formula	symmetry	case	method	remark	result
Ag1 P2 S6 Y1	P-31c, no. 163	holes	r2SCAN + spin-orbit coupling	-	maximum PF/τ at 300 K 14 ×10¹⁰ W/(m K² s); maximum PF/τ at 600 K 20 ×10¹⁰ W/(m K² s); maximum PF/τ at 900 K 21 ×10¹⁰ W/(m K² s)
hexagonal antiperovskite Ba3SbN	-	holes	r2SCAN + spin-orbit coupling	The undoped crystal's own electrons and holes change the coefficient by 10 μV/K or more up to 10¹⁸ per cm³ at 900 K, and the second set's often at heavier doping and lower temperature too. Those values hang on the gap, and on giving electrons and holes the same relaxation time. r2SCAN usually makes a gap too narrow. HSE06 gives these bands a gap of 1.30 eV	maximum power factor per unit relaxation time (PF/τ) for Seebeck magnitudes ≥ 100 μV/K at 300 K 2.3 ×10¹⁰ W/(m K² s); maximum power factor per unit relaxation time (PF/τ) for Seebeck magnitudes ≥ 100 μV/K at 600 K 9.4 ×10¹⁰ W/(m K² s)
C2 Cu1 Rb1	P42/mmc, no. 131	free carriers (electrons)	HSE06 + spin-orbit coupling	-	maximum PF/τ at 300 K 12 ×10¹⁰ W/(m K² s); maximum PF/τ at 600 K 31 ×10¹⁰ W/(m K² s); maximum PF/τ at 900 K 52 ×10¹⁰ W/(m K² s)
Bi2O2(SO4)	C2/c	electrons	HSE06 + spin-orbit coupling	-	maximum power factor per unit relaxation time (PF/τ) for Seebeck magnitudes ≥ 100 μV/K at 300 K 4.7 ×10¹⁰ W/(m K² s)